{"compound": "Y2Ir2In3", "space_group": "C2/m", "method": "r²SCAN", "elastic constant (C46) [GPa]": -2.7}
{"compound": "Ba₃VO₅", "space_group": "I4/mcm, #140", "method": "r²SCAN+U", "elastic constant (C11) [GPa]": 100, "elastic constant (C12) [GPa]": 58.0, "elastic constant (C13) [GPa]": 63.2, "elastic constant (C33) [GPa]": 136, "elastic constant (C44) [GPa]": 49.9, "elastic constant (C66) [GPa]": 35.0}
{"compound": "C₉H₁₆ClCuNO₈", "space_group": "P1̄, #2", "method": "r²SCAN+rVV10", "elastic constant (C24) [GPa]": -4.3, "elastic constant (C25) [GPa]": -0.6, "elastic constant (C26) [GPa]": -0.6, "elastic constant (C34) [GPa]": -2.3, "elastic constant (C35) [GPa]": 1.1, "elastic constant (C36) [GPa]": 3.3}
{"compound": "Ti₃PtAl₂N", "space_group": "Fd3̄m, #227", "method": "r²SCAN", "elastic constant (C11) [GPa]": 363, "elastic constant (C12) [GPa]": 99.5, "elastic constant (C44) [GPa]": 118}
{"compound": "NaTm(SO₄)₂", "space_group": "P2₁/m, #11", "method": "r²SCAN", "elastic constant (C46) [GPa]": 12.6}
{"compound": "Rb₃K₂TlF₆", "space_group": "C2/m, #12", "method": "r²SCAN", "elastic constant (C44) [GPa]": 24.9, "elastic constant (C55) [GPa]": 12.6, "elastic constant (C66) [GPa]": 11.1, "elastic constant (C15) [GPa]": 6.5, "elastic constant (C25) [GPa]": -3.6, "elastic constant (C35) [GPa]": -3.1}
{"compound": "Ba₃SrSb₂O₉", "space_group": "P1̄, #2", "method": "r²SCAN", "elastic constant (C44) [GPa]": 19.3, "elastic constant (C55) [GPa]": 31.3, "elastic constant (C66) [GPa]": 42.7, "elastic constant (C14) [GPa]": -6.1, "elastic constant (C15) [GPa]": 4.2, "elastic constant (C16) [GPa]": -2.2}
{"compound": "Rb3TiF7", "space_group": "P4/mbm", "method": "r²SCAN", "elastic constant (C11) [GPa]": 34.9, "elastic constant (C12) [GPa]": 26.2, "elastic constant (C13) [GPa]": 22.2, "elastic constant (C33) [GPa]": 55.7, "elastic constant (C44) [GPa]": 21.8, "elastic constant (C66) [GPa]": 18.7}
{"compound": "ordered Ba₀.₅Sr₀.₅Sn₂", "space_group": "P2/m, #10", "method": "r²SCAN", "elastic constant (C11) [GPa]": 48.2, "elastic constant (C12) [GPa]": 23.9, "elastic constant (C13) [GPa]": 23.9, "elastic constant (C22) [GPa]": 76.6, "elastic constant (C23) [GPa]": 25.5, "elastic constant (C33) [GPa]": 76.2}
{"compound": "Ba2MgZn5", "space_group": "P1", "method": "r²SCAN", "elastic constant (C11) [GPa]": 35.5, "elastic constant (C12) [GPa]": 24.9, "elastic constant (C13) [GPa]": 28.8, "elastic constant (C22) [GPa]": 69.2, "elastic constant (C23) [GPa]": 18.0, "elastic constant (C33) [GPa]": 62.1}
{"compound": "Nb₃AlB₄", "space_group": "Pmmm, #47", "method": "r²SCAN", "elastic constant (C44) [GPa]": 132, "elastic constant (C55) [GPa]": 91.1, "elastic constant (C66) [GPa]": 202}
{"compound": "Y₄Ga₅Ge₂", "space_group": "P2/m, #10", "method": "r²SCAN", "elastic constant (C46) [GPa]": 0.0}
{"compound": "NiMn₂Ti₃(PO₄)₆", "space_group": "R3, #146", "method": "r²SCAN+U", "elastic constant (C11) [GPa]": 225, "elastic constant (C12) [GPa]": 94.2, "elastic constant (C13) [GPa]": 86.2, "elastic constant (C33) [GPa]": 204, "elastic constant (C44) [GPa]": 53.6, "elastic constant (C14) [GPa]": -3.0}
{"compound": "Sc₃Ge₄", "space_group": "Cmcm, #63", "method": "r²SCAN", "elastic constant (C11) [GPa]": 150, "elastic constant (C12) [GPa]": 56.4, "elastic constant (C13) [GPa]": 60.1, "elastic constant (C22) [GPa]": 174, "elastic constant (C23) [GPa]": 55.8, "elastic constant (C33) [GPa]": 148}
{"compound": "NiRhPtZn", "space_group": "I4̄m2, #119", "method": "r²SCAN", "elastic constant (C11) [GPa]": 299, "elastic constant (C12) [GPa]": 150, "elastic constant (C13) [GPa]": 198, "elastic constant (C33) [GPa]": 232, "elastic constant (C44) [GPa]": 126, "elastic constant (C66) [GPa]": 105}
{"compound": "YSc₃Zn₈", "space_group": "P3m1, #156", "method": "r²SCAN", "elastic constant (C11) [GPa]": 159, "elastic constant (C12) [GPa]": 54.8, "elastic constant (C13) [GPa]": 50.5, "elastic constant (C33) [GPa]": 153, "elastic constant (C44) [GPa]": 52.2, "elastic constant (C14) [GPa]": -1.6}
{"compound": "AgZnPS₄", "space_group": "Pna2₁, #33", "method": "r²SCAN", "elastic constant (C11) [GPa]": 65.3, "elastic constant (C12) [GPa]": 31.0, "elastic constant (C13) [GPa]": 20.0, "elastic constant (C22) [GPa]": 69.6, "elastic constant (C23) [GPa]": 25.6, "elastic constant (C33) [GPa]": 85.6}
{"compound": "MgRh₆Si₄", "space_group": "P6̄m2, #187", "method": "r²SCAN", "elastic constant (C11) [GPa]": 318, "elastic constant (C12) [GPa]": 151, "elastic constant (C13) [GPa]": 177, "elastic constant (C33) [GPa]": 282, "elastic constant (C44) [GPa]": 105}
{"compound": "LiHo3Ge2O8F2", "space_group": "C2/c", "method": "r²SCAN", "elastic constant (C46) [GPa]": -6.5}
{"compound": "Ta2Cr2C3", "space_group": "C2/m", "method": "r²SCAN", "elastic constant (C44) [GPa]": 147, "elastic constant (C55) [GPa]": 120, "elastic constant (C66) [GPa]": 219, "elastic constant (C15) [GPa]": -15.2, "elastic constant (C25) [GPa]": -38.1, "elastic constant (C35) [GPa]": -16.7}
{"compound": "AgAl₅Te₈", "space_group": "P4̄2m, #111", "method": "r²SCAN+rVV10", "elastic constant (C11) [GPa]": 54.5, "elastic constant (C12) [GPa]": 34.6, "elastic constant (C13) [GPa]": 23.7, "elastic constant (C33) [GPa]": 45.6, "elastic constant (C44) [GPa]": 19.8, "elastic constant (C66) [GPa]": 32.5}
{"compound": "C₁₀H₁₀Cl₂HgN₆O₂", "space_group": "P1̄, #2", "method": "r²SCAN+rVV10", "elastic constant (C24) [GPa]": -1.3, "elastic constant (C25) [GPa]": 0.1, "elastic constant (C26) [GPa]": -6.4, "elastic constant (C34) [GPa]": 3.3, "elastic constant (C35) [GPa]": 1.9, "elastic constant (C36) [GPa]": -7.7}
{"compound": "SrCu2S2", "space_group": "Pnma", "method": "r²SCAN", "elastic constant (C11) [GPa]": 115, "elastic constant (C12) [GPa]": 50.0, "elastic constant (C13) [GPa]": 62.0, "elastic constant (C22) [GPa]": 140, "elastic constant (C23) [GPa]": 45.4, "elastic constant (C33) [GPa]": 149}
{"compound": "SrCaCu2", "space_group": "Amm2", "method": "r²SCAN", "elastic constant (C11) [GPa]": 63.8, "elastic constant (C12) [GPa]": 24.5, "elastic constant (C13) [GPa]": 23.5, "elastic constant (C22) [GPa]": 53.0, "elastic constant (C23) [GPa]": 24.9, "elastic constant (C33) [GPa]": 37.1}